First-principles data

hexagonal diamond Si in P63/mmc, +1% biaxial strain in the (11-20) plane / DFT-PBEsol / lowest optical phonon at the zone centre (negative if imaginary): 97.63 cm⁻¹
WNi2 in Immm, +2% biaxial strain in the (001) plane, other dimensions held / DFT-HSE06 / lowest optical phonon at the zone centre (negative if imaginary): 127.0 cm⁻¹
Sc3GaPb in Pm-3m / PET-OMAD-S (machine-learned potential) / lowest optical phonon at the zone centre (negative if imaginary): 60.61 cm⁻¹
cubic BAs in F-43m, +2% biaxial strain in the (110) plane / PET-OMat-S (machine-learned potential) / lowest optical phonon at the zone centre (negative if imaginary): 653.9 cm⁻¹ / mean lattice thermal conductivity at 300 K: 950.4 W/(m K) / mean lattice thermal conductivity at 300 K with a single isotope of each element: 1078 W/(m K) [experimental value: unstrained BAs (zincblende, F-43m): thermal conductivity 1260 W/(m K) (single crystal, 298 K, isotopically pure 10B, highest of many spots, time-domain thermoreflectance)]